Calculated properties

r2SCAN ΔSCF on r2SCAN+rVV10 geometries predicts that a C atom (in C4F5; bonded to F and 2 C) of reacted hexafluorobutadiene (split into C5H3F5 (with CH3 from the slab, with no bond to the surface) and F (on Si)) on CH$_3$-functionalized a-SiO$_2$ with 4.1 Si-CH$_3$ sites per nm² (coverage 0.69 per nm²) (remark: not checked against measurements; one small patch, and a learned potential made the glass; other products may be lower) has a core-level C 1s binding-energy shift (relative to C bonded to 2 C and F in gaseous C4F6) of -0.47 eV, an initial-state part of the C 1s shift (relative to C bonded to 2 C and F in gaseous C4F6) of 0.38 eV and a final-state (screening) part of the C 1s shift (relative to C bonded to 2 C and F in gaseous C4F6) of -0.85 eV.